First-principles data

With ωB97X-D3(BJ), we obtain for the precursor complex for gas-phase conversion of CH₃CH₂OH and Si(OCH₃)(OSiH₃)₃ into Si(OH)(OSiH₃)₃ and CH₃CH₂OCH₃ (singlet; second reactant: a molecular model of a methoxy group; surface modeled: silica) a H–O separation for the bond that undergoes scission in the reaction of 0.97 Å, a Mayer bond order (MBO) of the H–O bond cleaved during the reaction of 0.94, a C–O separation for the bond that undergoes scission in the reaction of 1.42 Å, a Mayer bond order (MBO) of the C–O bond cleaved during the reaction of 0.87, a distance between the H and O atoms that become bonded in the reaction of 2.08 Å and a Mayer bond order of the H–O bond formed in the reaction of 0.03.
With r2SCAN+rVV10, we obtain for AlCl3 adsorbed on dried amorphous SiO2, with strained, exposed Si and 1.4 free OH per nm² (coverage 0.69 per nm², intact) (remark: one small patch, and a learned potential made the glass; the surface is metastable, as it has a lower form; at best metastable, as a reacted form is lower in r2SCAN+rVV10) a min. d(Al–O), adsorbate Al to surface O of 1.91 Å and a largest change in Al–Cl bond distance upon adsorption of 0.050 Å.
With r2SCAN on HSE06 geometries, we obtain for C on the Al site in AlN (aluminum nitride) (charge -2, spin 1/2, about Cs symmetry, nucleus: Al with 4 N at 1.89 to 1.98 Å and 1 C at 2.13 Å, 2.13 Å from the atom with the most spin, mean of 2 alike) (remark: this charge is never the stable one; the isotropic part lacks core polarization) a ²⁷Al isotropic hyperfine coupling constant of -11.1 MHz and a ²⁷Al dipolar hyperfine coupling b (A∥ = a_iso + 2b) of 2.02 MHz.
Calculations on O_i at an asymmetric Σ27 GB in bcc Mo ((1 4̄ 1)/(1̄1 4̄ 5), 35.4°) (MLIP stability rank 83/87 (rank 1 most stable), solute coverage 0.79 atoms/nm²) with RPBE (remark: not checked against measurements; it moved off that site as it relaxed) yield an energy change on moving the solute from its most stable site in bulk Mo to this site (negative if bound) of -0.86 eV.
With r2SCAN-D4//ωB97X-D3(BJ), we obtain for the gas-phase dissociation TiF2Cl → TiF2 + Cl (remark: not checked against measurements) a bond strength (BDE, 0 K) of 4.92 eV.
Calculations on a free-standing (110) slab of monoclinic (P21/c) Hf₀.₅Zr₀.₅O₂ with 8 cation layers (ordering: alternating Hf/Zr planes, surface substitution: O → 2 F, substitutions per face per cell: 3, cell area: 38 Å²) with one-shot HSE06 on r2SCAN+rVV10 orbitals and geometries (remark: not checked against measurements; the k-mesh can miss a band edge) yield an ionization energy of the surface with the higher vacuum level of 10.70 eV, an ionization energy of the surface with the lower vacuum level of 10.53 eV, an EA (higher-vacuum-level surface) of 4.97 eV, an electron affinity (EA) on the lower-vacuum-level side of 4.79 eV and a calculated energy gap (counting any surface states) of 5.7 eV.
Calculations on N on the O site in rutile O₂Sn with r2SCAN with HSE06 band edges (remark: such peaks were too low in GaN; this method missed its lab check on levels) yield a peak photon energy emitted if hole capture by the -1 charge state is radiative of 1.70 eV.
With r2SCAN+rVV10, we obtain for a free-standing (011) slab of polar orthorhombic (Pca21) HfO₂ with 8 cation layers (polar axis along c, 1×2 cell, F⁻ adsorption on the positive face and F-for-O substitution on the negative face, 3 of each per 74 Å² cell) (remark: not checked against measurements; it may have no barrier to the lower form; only metastable) a CN_eff (cation layer 1 from the polarization's positive face) of 5.6, a CN_eff (cation layer 2 from the polarization's positive face) of 6.8, a CN_eff (cation layer 3 from the polarization's positive face) of 6.8, a CN_eff (cation layer 4 from the polarization's positive face) of 6.9, a CN_eff (cation layer 5 from the polarization's positive face) of 6.8 and a CN_eff (cation layer 6 from the polarization's positive face) of 6.6.
With rev-vdW-DF2, we obtain for AlHCl₂ adsorbed on the Al-terminated RuAl(100) surface a minimum bond length from adsorbed-species aluminum to surface ruthenium of 2.49 Å, a shortest Al_ads–Al_surf distance of 2.52 Å, a minimum bond length from adsorbed-species chlorine to surface aluminum of 2.62 Å, a minimum bond length from adsorbed-species hydrogen to surface aluminum of 1.78 Å, a r(Al–Cl) within the adsorbate of 2.22 Å and a r(Al–H) within the adsorbate of 1.73 Å.
With ωB97M-V//ωB97X-D3(BJ), we obtain for the gas-phase dissociation SnMe(NH2)2⁻ → SnMe(NH2) + NH2⁻ (remark: not checked against measurements) a dissociation energy at 0 K of 2.75 eV.
With HSE06-D3(BJ)//r2SCAN+rVV10, we obtain for the reaction O-H* + Ru(EtCp)(NC4H4) → O-Ru(NC4H4)* + EtCpH (Ru(EtCp)(NC4H4) = (ethylcyclopentadienyl)(pyrrolyl)ruthenium) on Cu₂O(100) surface bearing 5.6 bridging OH groups per nm², representing the native oxide of copper (in-plane cell area 1.43 nm²) (remark: not checked against measurements) a final-state energy with products adsorbed, relative to reactants at infinite separation of 0.77 eV, a reaction energy to the fully separated products, referenced to the separated reactants of 1.48 eV and a byproduct desorption energy, E_des of 0.70 eV.
Calculations on the reaction RuO(Me-amd)* → RuO* + Me-amd* on Ru(10-11) (Me-amd: N,N'-dimethylacetamidinate) with rev-vdW-DF2 yield a transition-state Ru–N bond length for the bond being broken of 2.91 Å, an absolute value of the transition-state imaginary frequency, frozen slab of 100 cm-1, a q_Bader(ads) at the TS of -0.94 e and a ZPE correction to Ea,fwd of 0.00 eV.
With DFT (r2SCAN), we obtain for an In atom (bonded to 6 O; to 5 O without the defect; 3.28 Å from the defect) at interstitial H (charge +1; as a hydroxyl; nearest metals Ga at 2.3 Å, In at 2.8 Å, In at 2.9 Å, In at 3.2 Å and In at 3.3 Å) in amorphous InGaZnO₄ with a low mass density of 5.53 g cm⁻³ (remark: such values missed their lab check, which had only other elements; a learned potential made the glass) a C_Q(¹¹⁵In) of 335 MHz and an EFG asymmetry parameter η of 0.56.
With CCSD(T)//ωB97X-D3(BJ), we obtain for PF₃⁻ formation via the gas-phase ion-pair process W(PF₃) + e → PF₃⁻ + W⁺ + e (remark: not checked against measurements; a ground state's spin is unsure) a thermochemical reaction threshold ΔE(0 K) of 8.94 eV.
With r2SCAN on r2SCAN+rVV10 geometries, we obtain for adsorbed atomic Cl on Al(111) (clean surface) (areal coverage of 0.91 per square nanometer) a work function Φ of the adsorbate/substrate system of 4.58 eV.
Calculations on WCl₃(ads) → WCl₂(ads) + Cl(ads) on the W(110) surface with rev-vdW-DF2 (remark: this method puts whole depositions too far uphill) yield a reaction energy with each species adsorbed separately of -0.89 eV.
With r2SCAN+rVV10, we obtain for substitutional Ge on the S site in freestanding 2H-WS₂ monolayer (remark: such values missed their lab check) a (2−/−) charge transition level above the VBM of 2.17 eV, a (2−/−) charge transition level below the CBM of -0.20 eV and a vacuum-referenced (-1/-2) charge transition level of -3.78 eV.
Calculations on Pt on the Ga site in GaN (gallium nitride) (defect conc. 1E20/cm³, zero charge, 3 unpaired e⁻) with HSE06 (partly with r2SCAN force constants) + T-matrix and Boltzmann transport (remark: the same calculation in r2SCAN missed its lab check; leaves out scattering by the defect's spin or reorientation) yield a phonon thermal conductivity normal to the c-axis at 300 K of 97.2 W/m·K and a lattice contribution to the thermal conductivity in the c direction at 300 K of 95.0 W/m·K.
Calculations on O on the P site in InP (indium phosphide) (charge 0, spin 1/2, about Td symmetry, nucleus: P with 4 In at 2.56 Å, 10.22 Å from the atom with the most spin, mean of 4 alike) with DD-PBE0 on HSE06 geometries (remark: the isotropic part lacks core polarization) yield an A_iso(³¹P) of 4.36 MHz and a ³¹P anisotropic hyperfine coupling constant b (A∥ = a + 2b) of 0.08 MHz.
Calculations on dissociative ionization of gaseous CH₂=CF to CH₂C⁺ + F + 2e⁻ by electron impact (parent molecule: 1-fluorovinyl radical) with r2SCAN-D4//ωB97X-D3(BJ) (remark: not checked against measurements) yield a thermochemical reaction threshold ΔE(0 K) of 15.41 eV.
With RPBE, we obtain for the (431) twin boundary in C11b-structured MoSi₂ (remark: not checked against measurements) an interfacial energy of the grain boundary of 1.418 J/m2.
Calculations on the reaction Mo(N(CH3)2)2(NH2)* → Mo(HN(CH3)2)(N(CH3)2)(NH)* on Mo/N-terminated β-Mo2N(001) with harmonic transition-state theory on RPBE//rev-vdW-DF2 yield a log₁₀ of the forward rate constant kf (s⁻¹) at 200 °C of 2.2, a log₁₀ of the forward rate constant kf (s⁻¹) at 300 °C of 4.0, a log₁₀ of the forward rate constant kf (s⁻¹) at 400 °C of 5.3 and a log10(k_rev/s⁻¹) at 300 °C of 6.9.
With BEEF-vdW + harmonic transition-state theory on rescaled rev-vdW-DF2 geometries and vibrations, we obtain for diffusion of subsurface B toward the Ni/Si-terminated NiSi(111) surface (axes b < a < c, 1.3 B atoms/nm², from its most stable site up to 2.15 Å deep to that on the surface) (remark: not checked against measurements; almost no barrier, so only a formal rate) a log₁₀ k (T = 200 °C, k in s⁻¹) of 12.5, a log₁₀ k (T = 300 °C, k in s⁻¹) of 12.6 and a log₁₀ k (T = 400 °C, k in s⁻¹) of 12.6.
Calculations on a Sr atom (bonded to 10 C) of gaseous bis(cyclopentadienyl)strontium (SrCp2) (molecule in vacuo) with PBEsol ΔSCF on r2SCAN+rVV10 geometries (remark: its lab check passed, but lacked some of these elements; its calibration, in a metal, may not carry over) yield a Sr 3d5/2 CEBE (vs. vacuum, calibrated to one measured line) of 139.71 eV.